Simulation summary

PBE predicts that TaNbO5 (tantalum niobium oxide) in Pmm2, no. 25 has a directional harmonic mean hole mass ⟨1/mh*⟩⁻¹ of 2.094 m_e.
revPBE predicts that ordered K0.5Na0.5HSe in Pm, no. 6 (on the lattice of KNaH2S2) has a directional harmonic mean hole mass ⟨1/mh*⟩⁻¹ of 0.721 m_e.
PBE predicts that Rb2HI in P4/mmm (at 1 GPa) has a directional harmonic mean hole mass ⟨1/mh*⟩⁻¹ of 0.828 m_e.
PBE+D3(BJ) gives ordered WS1.75Se0.25 in Pm, no. 6 a directional harmonic mean hole mass ⟨1/mh*⟩⁻¹ of 0.658 m_e.
LDA gives Cs2Zn3N2Se in P6/mmm a directional harmonic mean hole mass ⟨1/mh*⟩⁻¹ of 0.764 m_e.
LDA predicts that ordered YIn0.5Ga0.5O3 in P-6m2, no. 187 has a directional harmonic mean hole mass ⟨1/mh*⟩⁻¹ of 1.127 m_e.
PBE+D3 gives MgO (magnesium oxide) in Fm-3m, no. 225 (at 3 GPa) a directional harmonic mean hole mass ⟨1/mh*⟩⁻¹ of 0.886 m_e.
r²SCAN gives F2HK in I4/mcm, no. 140 (+0.75% uniaxial strain along [100]) (remark: doubtful) a directional harmonic mean hole mass ⟨1/mh*⟩⁻¹ of 4.723 m_e.
r2SCAN+rVV10 gives LiAlI4 (lithium aluminum iodide) in P-4m2, no. 115 a directional harmonic mean hole mass ⟨1/mh*⟩⁻¹ of 0.473 m_e.
RPBE predicts that InScO3 (indium scandium oxide) in R32, no. 155 (remark: doubtful) has a directional harmonic mean hole mass ⟨1/mh*⟩⁻¹ of 1.484 m_e.
PBE gives Ba2InNbO6 (barium indium niobium oxide) in P4/mmm, no. 123 (remark: doubtful: the gap is so narrow that the bands may be inverted) a directional harmonic mean hole mass ⟨1/mh*⟩⁻¹ of 0.664 m_e.
PBEsol gives GeO4Zr in P21, no. 4 (remark: doubtful) a directional harmonic mean hole mass ⟨1/mh*⟩⁻¹ of 2.491 m_e.